Simulation summary

With r2SCAN, we obtain for cubic RhLi₃ (#225) a calculated density of 3.85 g/cm³, a signed distance to the hull of all other phases (positive above) of 112 meV per atom, a cohesive energy per atom of 2.55 eV atom⁻¹ and a DOS(E_F) of 0.219 per eV per atom.
Calculations on cubic InMgAc₂ (#225) with PBEsol yield a calculated density of 7.47 g/cm³, a signed distance to the hull of all other phases (positive above) of 29 meV per atom and a DOS(E_F) of 0.93 per eV per atom.
With r2SCAN, we obtain for rhombohedral Pb₃Sb₄O₉ (#146) a calculated density of 5.44 g/cm³, a signed distance to the hull of all other phases (positive above) of 111 meV per atom and a cohesive energy per atom of 4.01 eV atom⁻¹.
Calculations on monoclinic Cs₂Te₂S (#4) with r2SCAN+rVV10 yield a calculated density of 4.55 g/cm³, a signed distance to the hull of all other phases (positive above) of 20 meV per atom and a cohesive energy per atom of 2.89 eV atom⁻¹.